amorphous oxide of Ga and Zn in the atomic ratio 1:5, Zn atom (bonded to 4 O; 3.71 Å from the defect) at an O vacancy holding two H (charge 0; as two H on metals; the missing O was bonded to 4 Zn; nearest metals Zn at 1.6 Å, Zn at 2.1 Å, Zn at 2.1 Å, Zn at 2.7 Å and Zn at 3.5 Å)
functional: r2SCAN
remark: such values missed their lab check; a learned potential made the glass; includes a lasting rearrangement of the glass
⁶⁷Zn quadrupolar coupling constant C_Q: 9.9 MHz
quadrupole asymmetry parameter η: 0.59